DFT-PBEsol predicts that the (110) surface of K2NbCl2Br4 [C2/m] (11.7 Å film) has a work function of 4.25 eV.

DFT-PBEsol predicts that the (100) surface of Pd3InSn [C2/m] (14.6 Å film) has a work function of 4.30 eV.